DFT results

orthorhombic ZrCuAgS3 [Pnma] was studied in r2SCAN meta-GGA, where its nearest neighbours (Cu–S) equals 2.29 Å, its nearest neighbours (Ag–S) equals 2.46 Å and its nearest neighbours (Zr–S) equals 2.51 Å.
orthorhombic CuSbF7 [Imma] was studied in r2SCAN+U, where its quadrupole coupling size (Sb) equals 165 MHz and its highest NQR line (Sb) equals 48.8 MHz.